{"compound": "V4Si2CN", "space_group": "P-3m1, #164", "method": "DFT-LDA", "E_f [eV atom⁻¹]": -0.91}
{"compound": "C8H12P4", "space_group": "P-1, #2", "system": "pressure: 1.5 GPa", "method": "rVV10", "remark": "doubtful", "directionally averaged hole effective mass (harmonic mean) [m0]": 1.173}
{"compound": "Ta2N2SO", "space_group": "P-1, #2", "method": "DFT (PBEsol)", "cell parameter a [Å]": 5.126, "unit-cell parameter b [Å]": 5.309, "c-axis length [Å]": 5.415, "ρ_calc [g/cc]": 10.07, "average nearest-neighbour interatomic distance [Å]": 2.093}
{"compound": "YWN3", "space_group": "C2/m, #12", "method": "MACE-MPA-0 (machine-learned potential)", "remark": "doubtful: it relaxed to a cell whose proportions differ from the given one's by over 8%", "K0 [GPa]": 126}
{"compound": "VRe7", "space_group": "P4/mmm, #123", "system": "at the lattice parameters of VW7", "method": "r2SCAN meta-GGA", "DOS within ~0.2 eV of EF [states/eV per atom]": 0.866, "Hill shear modulus [GPa]": 119.7, "E_VRH [GPa]": 312.6, "second-order elastic constant C11 [GPa]": 436.2, "second-order elastic constant C12 [GPa]": 151.7, "second-order elastic constant C13 [GPa]": 213.2}
{"compound": "MnRhCoSi", "space_group": "F-43m, #216", "method": "TM", "DOS within ~0.2 eV of EF [states/eV per atom]": 0.255, "mean carrier speed at the Fermi energy [10⁵ m/s]": 6.219, "spin polarization P close to the Fermi level [%]": 99.93, "highest spin moment of any atom [μB]": 3.313}
{"compound": "La2STeH2", "space_group": "P-3m1, #164", "system": "+1% axial strain in the [1-100] direction", "method": "DD-RSH-CAM", "calculated electronic band gap [eV]": 2.59}
{"compound": "C8H6CrSe4", "space_group": "P-1, #2", "method": "rVV10", "K0 [GPa]": 9}
{"compound": "Pd2Si", "space_group": "Fm-3m", "method": "DFT (PBEsol)", "lowest zone-center optical phonon frequency (negative if imaginary) [1/cm]": 194.4}
{"compound": "ordered Zr0.8Ti0.2N", "space_group": "R-3m, #166", "method": "WC", "remark": "doubtful: it includes the strain energy of another functional's geometry", "E_f [eV atom⁻¹]": -1.92}
{"compound": "CaFeSb2", "space_group": "P4/nmm, #129", "system": "pressure: 3 GPa", "method": "r2SCAN meta-GGA", "V/N [Å3/atom]": 23.3}
{"compound": "Zr2WNb2C5", "space_group": "R-3m, #166", "method": "PET-OMAD-S (machine-learned potential)", "Hill shear modulus [GPa]": 157.1, "E_VRH [GPa]": 393.9, "second-order elastic constant C11 [GPa]": 461.8, "second-order elastic constant C12 [GPa]": 154.6, "second-order elastic constant C13 [GPa]": 182.7, "second-order elastic constant C33 [GPa]": 434.3}